| crystal | symmetry | system | method | remark | average electron effective mass [m0] |
|---|---|---|---|---|---|
| Mg3N2 | #164 | (11-20) in-plane biaxial strain of +3% | DFT (PBEsol) | - | 0.15 |
| C14H8O2 | #14 | - | HSE06+D3 | - | 3.05 |
| C3H6N8 | #2 | pressure: 1.5 GPa | HSE06+D3(BJ) | - | 3.88 |
| Ni2CrTaO6 | #146 | - | DFT (PBEsol) | doubtful | 2.97 |
| C2H6Hg2O6Te2 | #15 | pressure: 6 GPa | r²SCAN+D3(BJ) | - | 0.65 |
| Bi2In2Se3Te3 | R3m | - | mBEEF | - | 0.28 |
| TiNBr | R-3m | - | r²SCAN+D3(BJ) | - | 1.27 |
| GeSiO4 | #113 | +1.6% biaxial (001) strain at constant perpendicular cell length | DFT (PBEsol) | - | 0.32 |
| NaBeBi | #129 | - | hybrid DFT (HSE06) | doubtful: two programs disagree under PBEsol | 0.31 |
| MgGeO3 | #155 | - | DFT (r2SCAN) | - | 0.33 |
| RbPbRhF6 | F-43m | at 6 GPa | OFR2 | - | 0.91 |
| CF5NS2 | P-1 | +2% biaxial strain in the (100) plane | rev-vdW-DF2 | doubtful | 2.77 |
| K2ScTlI6 | R3 | - | DFT (PBEsol) | doubtful | 2.37 |
| Ba3SrGe2O6 | #164 | (10-10) in-plane biaxial strain of +2% | rSCAN | doubtful | 0.93 |
| cubic perovskite SrSiO3 | - | (001) in-plane biaxial strain of -1.5% | DFT (PBEsol) | - | 0.34 |
| RbY2TlSe4 | P-6m2 | +2% biaxial strain in the (11-20) plane, other dimensions held | DFT (PBEsol) | doubtful | 0.68 |
| Ag3TaSSe3 | #160 | (11-20) in-plane biaxial strain of -2% | hybrid DFT (HSE06) | doubtful | 0.58 |
| Ga4AlAs5 | #82 | - | DFT (PBEsol) | - | 0.04 |
| CsKInBi | #160 | - | hybrid DFT (HSE06) | - | 0.42 |
| C6H6N4O2 | #2 | +3% biaxial (001) strain at constant perpendicular cell length | rVV10 | doubtful | 2.93 |
| C14H24Ge2 | #12 | - | HSE06+D3 | doubtful | 2.36 |
| Zn5S3Se2 | R3m | -0.75% uniaxial strain along [0001] | DFT (PBEsol) | - | 0.14 |
| SbGaO3 | #8 | - | r²SCAN+rVV10 | doubtful | 0.48 |
| MgVSbO6 | #8 | - | hybrid DFT (HSE06) | - | 3.36 |